Calculated properties

When 1T-TaTe2 (No. 164) is calculated with HSE, the mean density of states in a window of roughly ±0.2 eV centred on EF is 0.473 states/eV per atom and the mean Fermi speed is 6.395 10⁵ m/s.
When BaSrHg2Sb2 (No. 164) (at 4 GPa) is calculated with WC, the mean density of states in a window of roughly ±0.2 eV centred on EF is 0.304 states/eV per atom.
When ordered InAs0.5Sb0.5 (No. 129) (started as Pmmn) is calculated with r²SCAN (remark: doubtful), the mean density of states in a window of roughly ±0.2 eV centred on EF is 0.312 states/eV per atom.
When FeAu4Cu3 (No. 47) is calculated with HSE (remark: doubtful: it relaxed to a cell whose proportions differ from the given one's by over 8%), the mean density of states in a window of roughly ±0.2 eV centred on EF is 0.233 states/eV per atom, the spin polarization near EF is 0.65 % and the largest atomic spin magnetic moment is 3.441 μ_B.
When Sr3Tl (No. 123) is calculated with LDA (remark: doubtful: it relaxed to a cell whose proportions differ from the given one's by over 8%), the mean density of states in a window of roughly ±0.2 eV centred on EF is 0.906 states/eV per atom and the mean Fermi speed is 3.225 10⁵ m/s.
We ran vdW-DF-C09 on MoPt3Cu2 (No. 123) and found that its mean density of states in a window of roughly ±0.2 eV centred on EF is 0.601 states/eV per atom.
We ran mBEEF on NdPd2Pb2 (No. 139) (remark: not the ground state; doubtful) and found that its mean density of states in a window of roughly ±0.2 eV centred on EF is 1.026 states/eV per atom and its spin polarization near EF is 45.43 %.
We ran r²SCAN on CdAu5Zn2 (No. 139) and found that its mean density of states in a window of roughly ±0.2 eV centred on EF is 0.290 states/eV per atom.
We ran r²SCAN on BaSrMg2Si2 (No. 99) and found that its mean density of states in a window of roughly ±0.2 eV centred on EF is 0.068 states/eV per atom.
When MoSn2S2Se4 (No. 12) is calculated with r²SCAN+rVV10, the mean density of states in a window of roughly ±0.2 eV centred on EF is 0.217 states/eV per atom and the largest atomic spin magnetic moment is 1.681 μ_B.
We ran GGA-PBEsol on beta-Cr2N (P-31m) and found that its mean density of states in a window of roughly ±0.2 eV centred on EF is 1.025 states/eV per atom.
When Nb5Pb (Cmmm) (-0.5% biaxial strain in the (010) plane) is calculated with r²SCAN, the mean density of states in a window of roughly ±0.2 eV centred on EF is 0.778 states/eV per atom, the elastic strain energy is 0.726 meV/atom and the half-trace of the in-plane stress tensor (compression negative) is -1.271 GPa.